{"formula": "VRhSb", "sg": "F-43m", "xc": "DFT-r2SCAN", "magnetization M [μ_B/atom]": 0.33}
{"formula": "TeP2O6F2", "sg": "P-3", "xc": "DD-PBE0", "theoretical widest band gap in the vicinity of the Fermi level [eV]": 6.391, "theoretical electronic gap between occupied and empty levels [eV]": 6.391}
{"formula": "orthorhombic Ga3AlP3Sb", "sg": "Pmm2", "case": "neutral P self-interstitial (P_i), 32-atom cell, from the pure elements", "xc": "PET-OMat-S+D3(BJ) (machine-learned potential)", "E_f [eV]": 2.40}
{"formula": "GaAlSe3", "case": "neutral Se vacancy (next to 2 Al and 1 Ga) in a sheet, 60-atom cell, from the pure elements", "xc": "DFT-PBEsol", "E_f [eV]": 2.37}